{"formula": "SiC", "sg": "F-43m, No. 216", "case": "uniaxial strain ε_zz, z ⊥ (111), ε_xx = ε_yy = ε_xy = 0", "xc": "r²SCAN", "distance between the Si-C neighbours that the load stretches most (at 15% tensile strain) [Å]": 2.226, "distance between the Si-C neighbours that the load stretches most (at 16.5% tensile strain) [Å]": 2.279, "distance between the Si-C neighbours that the load stretches most (at 18% tensile strain) [Å]": 2.338}